Calculated properties

ωB97X-D3(BJ) predicts that an intermediate of the gas-phase ligand exchange Cu(hfac)(cod) + BH3 → CuH(cod) + BH2OC(CF3)(CHC(CF3)(O)) (singlet, with both the old and the new bonds; cod: 1,5-cyclooctadiene, hfac: hexafluoroacetylacetonate) has a Cu-O distance (bond that the reaction breaks) of 2.05 Å, a Cu-O Mayer bond order (bond that the reaction breaks) of 0.31, a B-H distance (bond that the reaction breaks) of 1.27 Å, a B-H Mayer bond order (bond that the reaction breaks) of 0.64, a Cu-H distance (bond that the reaction forms) of 1.69 Å and a Cu-H Mayer bond order (bond that the reaction forms) of 0.34.